gas-phase reaction La(OtBu)3 → La(OtBu)2 + OtBu by a collision-limit estimate on CCSD(T)//PBE0-D3(BJ) (remark: not checked against measurements) → log10 of an upper bound on the high-pressure rate constant in s⁻¹ (200 °C) -30.7, log10 of an upper bound on the high-pressure rate constant in s⁻¹ (300 °C) -21.8, log10 of an upper bound on the high-pressure rate constant in s⁻¹ (400 °C) -15.6